We ran r2SCAN ΔSCF on r2SCAN+rVV10 geometries on a surface O atom (bonded to 2 Ga, and to Zr of the adsorbate; 1.6 Å below the adsorbate-free surface's top heavy atom) beside the adsorbed product of the step O-H* + ZrCp(NMe2)3 → O-Zr(C5H5)(NMe2)2* + HNMe2 on hydroxylated β-Ga2O3(010) (5.8 terminal OH/nm², 5.8 bridging OH/nm²) (areal coverage of 0.73 per square nanometer) (remark: its lab check passed, but had no case like this; the product may have lower forms) and found that its E_B(O 1s) (adsorbate-free surface E_vac = 0, calibrated to one experimental line) is 535.07 eV, its O 1s binding energy shift relative to the substrate peak is -0.66 eV, its O 1s BE shift from the substrate line (initial-state part only) is -0.47 eV and its relaxation contribution to the O 1s chemical shift with respect to the substrate peak is -0.19 eV. When a surface O atom (bonded to 2 H and Zr; donating an H bond to O; 0.5 Å above the adsorbate-free surface's top heavy atom) beside reacted 2,2,6,6-tetramethyl-3,5-heptanedione (enol) (split into C11H19O2 (on Zr) and H (on O)) on ZrO2(-111) (monoclinic, hydroxylated, bridging OH at 4.5 nm⁻²) (areal coverage of 0.56 per square nanometer) is calculated with HSE06 ΔSCF on r2SCAN+rVV10 geometries (remark: its lab check passed, but had no case like this; other products may be lower), the E_B(O 1s) (adsorbate-free surface E_vac = 0, calibrated to one experimental line) is 538.55 eV and the O 1s binding energy shift relative to the substrate peak is 3.92 eV. When a surface O atom (bonded to H and In, and to Pt of the adsorbate; level with the adsorbate-free surface's top heavy atom) beside intact adsorbed Pt(MeCp)Me3 on amorphous InGaZnO4 with 6.9 OH groups/nm² (areal coverage of 0.86 per square nanometer) is calculated with r2SCAN ΔSCF on r2SCAN+rVV10 geometries (remark: its lab check passed, but had no case like this; one small patch, and a learned potential made the glass; the surface is metastable, as it has a lower form; partly dissociated, with a bond stretched by over 18%; a bond of the surface opens), the E_B(O 1s) (adsorbate-free surface E_vac = 0, calibrated to one experimental line) is 535.87 eV, the O 1s binding energy shift relative to the substrate peak is 1.32 eV, the O 1s BE shift from the substrate line (initial-state part only) is 0.60 eV and the relaxation contribution to the O 1s chemical shift with respect to the substrate peak is 0.72 eV. We ran r2SCAN ΔSCF on r2SCAN+rVV10 geometries on a surface O atom (bonded to H and 2 Al, and to Zn of the adsorbate; 0.1 Å above the adsorbate-free surface's top heavy atom) beside the adsorbed product of the step O-H* + O-ZnEt* → (O)2Zn* + C2H6 (earlier: ZnEt2 binds at O-H and loses Et as C2H6) on (0001)-oriented α-Al2O3 with its surface hydroxylated to 15.3 bridging OH per nm² (areal coverage of 0.73 per square nanometer) (remark: its lab check passed, but had no case like this; the product may have lower forms) and found that its E_B(O 1s) (adsorbate-free surface E_vac = 0, calibrated to one experimental line) is 537.01 eV, its O 1s binding energy shift relative to the substrate peak is 2.77 eV, its O 1s BE shift from the substrate line (initial-state part only) is 2.09 eV and its relaxation contribution to the O 1s chemical shift with respect to the substrate peak is 0.68 eV. When a surface O atom (bonded to 3 Ru, and to Hf of the adsorbate; 0.1 Å above the adsorbate-free surface's top heavy atom) beside intact adsorbed Hf(NEtMe)4 on Ru(0001) surface with a 1/4 ML p(2×2) oxygen adlayer in hcp hollow sites (areal coverage of 0.57 per square nanometer) is calculated with RPBE ΔSCF on r2SCAN+rVV10 geometries (remark: its lab check passed, but had no case like this), the O 1s BE (vs. E_F, one-point calibration to experiment) is 530.81 eV. When an O atom (in C2H6GaO; bonded to H and Ga; accepting an H bond from O) of the adsorbed product of the step O-GaEt2* + H2O → O-GaEt(OH)* + C2H6 (earlier: GaEt3 binds at O-H and loses Et as C2H6) on hydroxylated (111) surface of bixbyite-type In2O3 with a bridging OH coverage of 3.4 nm⁻² (areal coverage of 0.56 per square nanometer) is calculated with HSE06 ΔSCF on r2SCAN+rVV10 geometries (remark: its lab check passed, but had no case like this; the product may have lower forms), the E_B(O 1s) (adsorbate-free surface E_vac = 0, calibrated to one experimental line) is 535.98 eV and the O 1s binding energy shift relative to the substrate peak is 2.16 eV. We ran r2SCAN ΔSCF on r2SCAN+rVV10 geometries on a surface O atom (bonded to 2 Ta, and to Hf of the adsorbate; 2.9 Å below the adsorbate-free surface's top heavy atom) beside intact adsorbed HfCl4 on amorphous Ta2O5 with 4.7 OH groups/nm² (areal coverage of 0.79 per square nanometer) (remark: its lab check passed, but had no case like this; one small patch, and a learned potential made the glass; the surface is metastable, as it has a lower form) and found that its E_B(O 1s) (adsorbate-free surface E_vac = 0, calibrated to one experimental line) is 535.68 eV, its O 1s binding energy shift relative to the substrate peak is 0.45 eV, its O 1s BE shift from the substrate line (initial-state part only) is 0.43 eV and its relaxation contribution to the O 1s chemical shift with respect to the substrate peak is 0.02 eV. When a surface O atom (bonded to Si, and to Mo of the adsorbate; 0.4 Å below the adsorbate-free surface's top heavy atom) beside the adsorbed product of the step O-H* + Mo(NMe2)4 → O-Mo(NMe2)3* + HNMe2 on α-cristobalite SiO2(101) with 4.9 single silanols per nm² (coverage 0.61 per nm²) is calculated with HSE06 ΔSCF on r2SCAN+rVV10 geometries (remark: its lab check passed, but had no case like this; the product may have lower forms), the E_B(O 1s) (adsorbate-free surface E_vac = 0, calibrated to one experimental line) is 536.42 eV and the O 1s binding energy shift relative to the substrate peak is -1.53 eV. We ran r2SCAN ΔSCF on r2SCAN+rVV10 geometries on an O atom (in C2H8NOTi; bonded to H and Ti) of the adsorbed product of the step (O)2Ti(NMe2)2* + H2O → (O)2Ti(NMe2)(OH)* + HNMe2 (earlier: Ti(NMe2)4 binds at O-H and loses NMe2 as HNMe2, then the grafted group loses NMe2 as HNMe2 to another O-H) on hydroxylated anatase TiO2(001), with 4.7 terminal OH per nm² (coverage 0.78 per nm²) (remark: its lab check passed, but had no case like this; the real surface's full reconstruction is left out; one NMe2 had taken a further hydrogen beforehand, which the equation doesn't show; the product may have lower forms) and found that its E_B(O 1s) (adsorbate-free surface E_vac = 0, calibrated to one experimental line) is 537.60 eV, its O 1s binding energy shift relative to the substrate peak is 1.95 eV, its O 1s BE shift from the substrate line (initial-state part only) is 0.38 eV and its relaxation contribution to the O 1s chemical shift with respect to the substrate peak is 1.57 eV. When a surface O atom (bonded to Si, and to Al of the adsorbate; level with the adsorbate-free surface's top heavy atom) beside the adsorbed product of the step O-H* + AlMe3 → O-AlMe2* + CH4 on Si0.5Ge0.5(100) surface with OH bound to the Si atom and H to the Ge atom of each dimer, on alternating sides of the row (areal coverage of 0.82 per square nanometer) is calculated with HSE06 ΔSCF on r2SCAN+rVV10 geometries (remark: its lab check passed, but had no case like this; one random arrangement of the alloy; the product may have lower forms), the E_B(O 1s) (adsorbate-free surface E_vac = 0, calibrated to one experimental line) is 535.31 eV. We ran HSE06 ΔSCF on r2SCAN+rVV10 geometries on a surface O atom (bonded to H and 2 Hf; 0.1 Å below the adsorbate-free surface's top heavy atom) beside reacted HBr (split into Br (on Hf) and H (on O)) on (001) facet of monoclinic-phase HfO2, fluorinated to 7.6 bridging F per nm² (areal coverage of 0.95 per square nanometer) (remark: its lab check passed, but had no case like this; one of several forms of this termination; the surface is metastable, as it has a lower form; other products may be lower) and found that its E_B(O 1s) (adsorbate-free surface E_vac = 0, calibrated to one experimental line) is 537.88 eV and its O 1s binding energy shift relative to the substrate peak is 1.40 eV. We ran PBEsol ΔSCF on r2SCAN+rVV10 geometries on an O atom (bonded to C; one of 3 alike) of intact adsorbed W(CO)6 on clean β-Si3N4(0001) slab (areal coverage of 0.67 per square nanometer) (remark: its lab check passed, but had no case like this; the surface is metastable, as it has a lower form) and found that its E_B(O 1s) (adsorbate-free surface E_vac = 0, calibrated to one experimental line) is 536.85 eV.